First-principles data

[transition-state theory on ωB97M-V//r²SCAN+rVV10] amorphous HfO2 with 6.7 OH/nm², reaction O-H* + Hf(NMe2)4 → O-Hf(NMe2)3* + HNMe2 (Hf(NMe2)4 = tetrakis(dimethylamido)hafnium) at a full inhibitor layer of isopropanol (bound by iPrOH + OH* → C3H7O* + H2O; 5.0 per nm²), less one molecule per cell,, 1.19 nm² supercell, gas pressure 10 Pa (remark: not checked against measurements; one patch of a glass that a learned potential made; with estimated vibrations): Arrhenius activation energy for reaction from the adsorbed state (250 °C) = 2.36 eV, lg(k/s⁻¹) for the reaction starting from the adsorbed state, 250 °C = -12.8, base-10 logarithm of the reverse rate coefficient in s⁻¹ at 250 °C = 8.2, log10 of the probability of reaction per gas-surface collision at 250 °C = -25.2
[r²SCAN+rVV10] clean (100) surface of TiN, reaction [C2H5S2]* + Ru(tmm)(CO)3 → [C2H5S2]Ru(tmm)(CO)2* + CO (Ru(tmm)(CO)3 = tricarbonyl(trimethylenemethane)ruthenium) at a full inhibitor layer of 1,2-ethanedithiol (bound by ethanedithiol → C2H5S2* + ½ H2; 3.4 per nm²), less one molecule per cell,, in-plane cell area 1.78 nm² (remark: not checked against measurements; other bonds change too; the reference layer relaxed to a lower form): reaction energy to the adsorbed products, relative to the separated reactants = -0.17 eV, overall energy change of reaction from isolated reactants to isolated products = 0.05 eV
[transition-state theory on rev-vdW-DF2//r²SCAN+rVV10] amorphous SiO2 with 4.1 OH/nm², reaction C8H11O2Si* + H2O → C8H12O3Si + H* at a full inhibitor layer of trimethoxy(phenyl)silane (bound by SiPh(OMe)3 + H* → SiC8H11O2* + CH4O; 2.1 per nm²), 1.45 nm² supercell, gas pressure 10 Pa (remark: r2SCAN+rVV10 missed its lab check on layers' densities and losses; a higher saddle may lie on the way; one patch of a glass that a learned potential made; the slab has a lower form): Arrhenius activation energy for reaction from the adsorbed state (250 °C) = 1.51 eV, lg(k/s⁻¹) for the reaction starting from the adsorbed state, 250 °C = -2.5, base-10 logarithm of the reverse rate coefficient in s⁻¹ at 250 °C = 2.8, log10 of the probability of reaction per gas-surface collision at 250 °C = -13.5
[optB88-vdW//r²SCAN+rVV10] W(110) (clean surface), HfCl4 adsorbed on a full inhibitor layer of benzoic acid (bound by PhCOOH → C7H5O2* + ½ H2; 2.0 per nm²), less one molecule per cell,, in-plane cell area 1.48 nm² (remark: not checked against measurements): molecular E_ads, negative for exothermic adsorption = -3.18 eV